Simulation summary

When Re4SSeTe6 in P3m1 is calculated with rSCAN, the DOS near EF (about ±0.4 eV) is 0.517 states/eV per atom, the electron spin polarization in an energy window around EF is 51.36 % and the maximum local spin moment is 0.953 Bohr magnetons.
We ran PBE on HfMnZn in Ama2 (with the lattice vectors of TaMnZn) and found that its DOS near EF (about ±0.4 eV) is 0.904 states/eV per atom.
When TiTaNbN3 in C2/c is calculated with LDA, the DOS near EF (about ±0.4 eV) is 0.386 states/eV per atom and the relative energy E_rel (reference: Imm2 ordering) is -6.240 meV atom⁻¹.
We ran LDA (VWN) on TaNb3N4 in C2 (C2 order with 50% unlike pairs) and found that its DOS near EF (about ±0.4 eV) is 0.117 states/eV per atom.